Calculated properties

At the r²SCAN+rVV10 level, one Ta atom on free-standing single-layer 1H-MoS<sub>2</sub> with 3 vacant S columns around one ring (remark: not checked against measurements; leaving the opening costs more; at its deepest site the atom has taken the place of one Mo, which it pushed off) shows a penetration barrier through the sheet from the most stable site of 2.29 eV.
At the RPBE on r²SCAN+rVV10 geometries level, single Ti adatom on a free-standing pristine 1H-MoSe<sub>2</sub> monolayer (remark: not checked against measurements; the saddle is unconfirmed; the highest hop lies on one face, not in the crossing; assumes that the spin changes freely; a lower state that displaces an atom of the sheet isn't counted) shows a penetration barrier through the sheet from the most stable site of 0.59 eV.